Calculated properties

| crystal | system | theory | remark | shortest N–N bond length at the defect [Å] |
|---|---|---|---|---|
| wurtzite AlN | Nᵢ-Y(Al) associate, charge state +3, C1 symmetry | RPBE at r2SCAN's lattice | the structure may be metastable in r2SCAN | 1.261 |